First-principles data

Within r²SCAN, Pr₃Zn₁₁ (Immm, #71) is found to have a temperature coefficient of resistivity at 300 K of 0.35 % per K, a volume resistivity at 77 K of 14 μΩ cm, a ρ_wire (8 nm, 300 K, best of three axes) of 60 μΩ cm, a current-weighted carrier mean free path ℓ (300 K) of 3.9 nm, a τ_Drude (300 K) of 6.7 fs and an electronic part of the thermal conductivity at 300 K derived from the electrical resistivity via the W–F law of 11 W/m·K.
Within PBEsol+SOC, Ti₃Ir₂Ga₃ (P6̄2m, #189) is found to have a temperature coefficient of resistivity at 300 K of 0.37 % per K, a volume resistivity at 77 K of 12 μΩ cm, a ρ_wire (8 nm, 300 K, best of three axes) of 72 μΩ cm, a current-weighted carrier mean free path ℓ (300 K) of 4.3 nm, a τ_Drude (300 K) of 12 fs and an electronic part of the thermal conductivity at 300 K derived from the electrical resistivity via the W–F law of 8.5 W/m·K.
TaRh2Zn (I4/mmm) was studied in PBEsol+SOC, where its temperature coefficient of resistivity at 300 K equals 0.36 % per K, its volume resistivity at 77 K equals 2.2 μΩ cm, its ρ_wire (8 nm, 300 K, best of three axes) equals 7.9 μΩ cm, its current-weighted carrier mean free path ℓ (300 K) equals 12 nm, its τ_Drude (300 K) equals 16 fs and its electronic part of the thermal conductivity at 300 K derived from the electrical resistivity via the W–F law equals 59 W/m·K.
Within r²SCAN, LaNiSi₂ (Cmcm, #63) is found to have a temperature coefficient of resistivity at 300 K of 0.38 % per K, a volume resistivity at 77 K of 2.9 μΩ cm, a ρ_wire (8 nm, 300 K, best of three axes) of 31 μΩ cm, a current-weighted carrier mean free path ℓ (300 K) of 7.0 nm, a τ_Drude (300 K) of 11 fs and an electronic part of the thermal conductivity at 300 K derived from the electrical resistivity via the W–F law of 31 W/m·K.